First-principles data

We ran PBEsol on a (010) film of AgIn5 (around 13 angstroms thick, outermost indium swapped out for lead) and found that its theoretical band gap is 0.0 eV.
We ran HSE06 on Pb3Si4Zn5 (space group #215) and found that its theoretical band gap is 0.0 eV.
We ran PBEsol on AgO4Ru (space group #2) and found that its theoretical band gap is 0.0 eV.
When a (100) slab of IrO4Ta (space group #12) (11.9 Å thick film) is calculated with r2SCAN+D3(BJ)-ATM, the theoretical band gap is 1.2 eV.
We ran PBEsol on I5K3Na2 (space group #71) and found that its theoretical band gap is 3.6 eV.
We ran r2SCAN on Ag2SeSrTe (space group #156) and found that its theoretical band gap is 0.8 eV.
When BaO8P2Ti (space group #147) is calculated with HSE12s, the theoretical band gap is 4.9 eV. Measurements on BaO8P2Ti (phase not stated) find a band gap of 3.8 eV (298 K).
We ran SG4 on a (001) slab of Ba2GaSe (space group #63) (9.0 Å thick film) and found that its theoretical band gap is 0.0 eV.
When Ba3O16Pb5Si4 (space group #6) is calculated with HSE06, the theoretical band gap is 4.5 eV.
When Ta4Mo (space group I4/mmm) is calculated with HSE06, the theoretical band gap is 0.0 eV.
We ran HSE06 on As8CdZn (space group #2) (remark: doubtful) and found that its theoretical band gap is 0.3 eV.
We ran HSE06 on a (100) slab of In2Te (space group #63) (4.3 Å thick film) and found that its theoretical band gap is 0.0 eV.
When Mg2Cd3S5 (space group Imm2) is calculated with HSE06, the theoretical band gap is 2.7 eV.
When AgCu5 (space group #123) is calculated with HSE06, the theoretical band gap is 0.0 eV.
We ran HSE06 on BaGePRh2 (space group #107) and found that its theoretical band gap is 0.0 eV.
We ran PBEsol on a (11-20) slab of AgAl2Au2Ca (space group #164) (6.6 Å thick film) and found that its theoretical band gap is 0.0 eV.
When the (010) surface of Fr2Tl3I5 (space group C2/m) (5.1 Å film) is calculated with r2SCAN+D3(BJ)-ATM, the theoretical band gap is 3.6 eV.
We ran HSE06 on Ga3Mg2Pd (space group #194) and found that its theoretical band gap is 0.0 eV.
When F7In3Te (space group #8) is calculated with HSE06+D3(BJ), the theoretical band gap is 3.3 eV.
We ran PBEsol on the (110) surface of WPt5Zn4 (space group P4/mmm) (7.9 Å film) and found that its theoretical band gap is 0.0 eV.
We ran HSE12 on a (110) slab of AuHfIn (space group #139) (7.2 Å thick film) and found that its theoretical band gap is 0.0 eV.
When Hf2MoPtSi2 (space group Pmn21) is calculated with BEEF-vdW, the theoretical band gap is 0.0 eV.
When a (010) slab of C6NbTi5 (space group #12) (9.2 Å thick film) is calculated with PBEsol, the theoretical band gap is 0.0 eV.
When a (001) slab of InIr4Se8 (space group #216) (10.6 Å thick film) is calculated with HSE06, the theoretical band gap is 0.0 eV.
We ran N12-SX on the (110) surface of TiRhAs (space group F-43m) (8.2 Å film) and found that its theoretical band gap is 0.6 eV.
We ran MS-PBEl on SSe3V3 (space group #8) and found that its theoretical band gap is 0.0 eV.
When Ga2Ge2STe (space group #10) is calculated with HSE06+D3(BJ) (remark: doubtful: the cells may differ in a second way, such as a distortion that only some of them made, so their differences needn't come from the stated change), the theoretical band gap is 0.9 eV.
When As4O2Se3S (space group Cm) is calculated with SOGGA, the theoretical band gap is 0.8 eV.
We ran HSE06 on a (11-20) slab of F6Rb2Rh (space group #164) (8.8 Å thick film) and found that its theoretical band gap is 1.0 eV.
When the (010) surface of Li2TlCl3 (space group Immm) (12.8 Å film) is calculated with r2SCAN, the theoretical band gap is 4.0 eV.
We ran TPSS on a (001) slab of rock-salt silver(I) chloride (13.6 Å thick film) and found that its theoretical band gap is 1.1 eV. Experiment gives bulk AgCl (rock-salt, Fm-3m) a band gap of 3.2 eV (300 K, indirect).
When a (100) slab of wurtzite-derived Mg2N3Sb (space group #36) (10.3 Å thick film) is calculated with HSE12, the theoretical band gap is 3.1 eV.